Computed values

According to r²SCAN+rVV10, a surface O atom (bonded to 3 Hf, and to Hf of the adsorbate; 1.4 Å below the adsorbate-free surface's top heavy atom) beside the adsorbed product of the step O-H* + O-Hf(C5H5)(NMe2)2* → (O)2Hf(C5H5)(NMe2)* + HNMe2 (earlier: HfCp(NMe2)3 binds at O-H and loses NMe2 as HNMe2) on hydroxylated monoclinic HfO2(-111), with 2.3 terminal OH and 2.3 bridging OH per nm² (coverage 0.76 per nm²) (remark: the product may have lower forms) has a shortest O–Hf bond length of 2.16 Å, a maximum bond distance r_max(O–Hf) of 2.25 Å and a surface–adsorbate O–Hf bond length of 2.33 Å.